First-principles data

TiMoCr2C2 (P4mm) by DFT (LDA) => calculated energy gap 0.00 eV
TaNb2AsP2 (Cm), -1% uniaxial strain along [100] by DFT-PBE => calculated energy gap 0.00 eV
Zr3Ge3N8 (R3) by PET-OMat-S+D3(BJ) (machine-learned potential) => minimum optical phonon frequency ω_min at the Γ point (imaginary modes negative) 75.18 cm^-1
In2GaAl3N6 (P31m), +2.4% uniaxial strain along [0001], other dimensions held by DFT-PBE => calculated lowest direct band-gap energy E_dir 1.204 eV
CdHgSSe (R3m), -3% biaxial strain in the (0001) plane by DFT-PBEsol => calculated energy gap 0.00 eV
Fe2Co3Pt3 (P4mm) by DFT-PBEsol => D_calc 14.46 g/cm^3, average nearest-neighbor distance 2.514 angstrom, a 3.736 angstrom, unit-cell edge length c 7.185 angstrom, Pt-site bond length averaged over the 12 nearest neighbours 2.667 angstrom
ScFeGe (P-62m), +1% biaxial strain in the (10-10) plane by PET-OMat-S (machine-learned potential) => V/N 16.2 A^3/atom
K2V4O9 (C2/m) by PBE+U => V/N 13.6 A^3/atom
FeAu2CdZn4 (R-3m) by DFT-PBEsol => DOS within ~0.2 eV of EF 0.522 states/eV per atom, spin polarization around the Fermi energy -49.73 %, largest on-site spin moment 2.411 Bohr magnetons
ZrSnSe4, sheet by RPBE => DOS within ~0.2 eV of EF 0.194 states/eV per atom
NaLaTe2 (R-3m) by MACE-MPA-0+D3(BJ) (machine-learned potential) => minimum optical phonon frequency ω_min at the Γ point (imaginary modes negative) 88.84 cm^-1
L12 scandium trialuminide (Pm-3m), at 12 GPa by DFT-PBE => a 3.958 angstrom, D_calc 3.371 g/cm^3, average nearest-neighbor distance 2.799 angstrom, shortest center-to-vertex distance in the Al coordination polyhedron 2.799 angstrom, longest Al bond length in the first coordination shell 2.799 angstrom, volumetric strain -10.44 %; vs experiment: ScAl3 (L12, Pm-3m) at ambient pressure: a = 4.106 Å; ScAl3 (Pm-3m) at ambient pressure: density 3.032 g/cm³ (X-ray density)